Within LAK on r2SCAN geometries, an O atom (neighbours Ga at 1.83 Å (which has 4 O), Ga at 1.88 Å (5 O), Ga at 1.91 Å (4 O); 3.2 Å from the defect) at an O vacancy (charge 0; the missing O was bonded to 2 Ga and 1 Zn; nearest metals Ga at 1.5 Å, Ga at 1.6 Å, Zn at 3.3 Å, Ga at 3.3 Å and Ga at 3.5 Å) in amorphous gallium zinc oxide with an atomic Ga:Zn ratio of 2:1 (remark: such values missed their lab check; a learned potential made the glass) is found to have a nuclear quadrupole coupling constant C_Q of ¹⁷O of 4.32 MHz and a quadrupolar asymmetry parameter ηQ of 0.39.